{"formula": "vacancy on an O site in a stack of amorphous HfO2 with TiN(001) electrodes on both sides", "case": "d = 2.0 Å from the electrode's outermost plane, interface 1, 2 Hf + 1 Ti coordination, 8.6×10¹³ cm^-2", "xc": "r²SCAN", "remark": "one site in one model; only its sign was checked against measurements", "shift of the electron barrier (positive if the effective work function rises) [eV]": -0.03}
{"formula": "Al_Hf substitutional defect in the Ti3AlC(001)/m-HfO2(001)/Ti3AlC(001) heterostructure", "case": "2.8 Å from the electrode's outer plane at interface 1, at a site bonded to 6 O, 7.5×10¹³ per cm²", "xc": "GGA-PBEsol", "remark": "one site in one model; the oxide holds a little charge at the Fermi level; only its sign was checked against measurements", "shift of the electron barrier (positive if the effective work function rises) [eV]": 0.14}